First-principles data

We ran r2SCAN+rVV10 on a surface Co atom (bonded to 9 Co, and to O of the adsorbate; level with the adsorbate-free surface's top heavy atom; one of 2 alike) beside reacted MoOCl4 (split into Cl2MoO (on Co) and 2 × Cl (on Co)) on clean Co(0001) (coverage 1.19 per nm²) (remark: other products may be lower) and found that its shortest bond length Co-Co is 2.41 Å, its longest bond length Co-Co is 2.66 Å and its bond length Co-O (to the adsorbate) is 2.05 Å.